[DFT-PBEsol] Ga2BP3 [Imm2]: calculated bandgap energy = 0.7 eV
[DFT-PBEsol] tetragonal perovskite PbVO3, (110)-plane biaxial strain: +1.6%: density of states N(E) averaged over approximately EF ± 0.2 eV = 0.337 states/eV per atom, spin polarization P close to the Fermi level = 99.98 %, maximum site-projected spin moment = 0.965 μB, strain energy per atom = 2.430 meV atom⁻¹, mean biaxial stress (tension positive) = 2.365 GPa
[DFT (LDA)] fluorite ZrO2 (remark: doubtful: it includes the strain energy of another functional's geometry): enthalpy of formation = -3.8 eV per atom; vs measured: ZrO2 (phase not stated): formation enthalpy = -260 kcal/mol, or -3.76 eV/atom
[RPBE] Mn5Se8 [C2/m] (remark: doubtful: it includes the strain energy of another functional's geometry): enthalpy of formation = -0.3 eV per atom
[SevenNet-0 (machine-learned potential)] Cs2PNO6 [Pm]: K0 = 14 GPa
[DFT-PBE] W5Re12Fe12 [I-43m]: volume = 14 Å^3/atom
[DFT-PBE] In2BNAs2 [P3m1], external pressure of 4.5 GPa: density of states N(E) averaged over approximately EF ± 0.2 eV = 0.333 states/eV per atom
[DFT (r2SCAN)] Ba3TaTi2O9 [P4/mmm]: enthalpy of formation = -3.4 eV per atom
[DFT-PBEsol] Si2GeO6 [C2], (001)-plane biaxial strain: +2.4%: average electron effective mass = 0.53 m0
[HSEsol] TiSnS4, sheet, +2.4% biaxial strain in its plane: calculated smallest direct gap = 1.475 eV
[DFT (LDA)] InAl2P3 [P3m1]: elastic constant C33 = 158.1 GPa, elastic constant C44 = 36.54 GPa
[DFT-PBE] Th2S3-type Ti2O3 (remark: doubtful: the gap is so narrow that the bands may be crossed or inverted): calculated smallest direct gap = 0.203 eV
[optB88-vdW] GaScO3 [C2/m]: calculated smallest direct gap = 4.135 eV
[PET-OMat-S+D3(BJ) (machine-learned potential)] AlP [R-3m], constrained to the GaP lattice: G_Hill = 41.39 GPa, modulus of elasticity (Hill average) = 107.0 GPa, elastic constant C11 = 147.1 GPa, elastic constant C12 = 60.49 GPa, elastic constant C13 = 45.62 GPa, elastic constant C33 = 175.8 GPa
[DFT-PBEsol] GeSiCSn [Pmn21], uniaxial [001] strain of -2%: volume = 18 Å^3/atom
[PET-OMAD-S+D3(BJ) (machine-learned potential)] ordered SnS1.5Se0.5 [P3m1], (0001)-plane biaxial strain: +0.75%: strain energy per atom = 1.091 meV atom⁻¹, mean biaxial stress (tension positive) = 1.049 GPa